crystal  space group  method  ΔH_f [eV/atom]
Fe2Ni6Rh  C2/m  r2SCAN  -0.1
NaBa3Tc2O9  P-3m1  r2SCAN  -2.4
Pd2PtZn3  P4/mmm  r2SCAN  -0.6
GdV(PO4)2  C2  r2SCAN+U  -2.9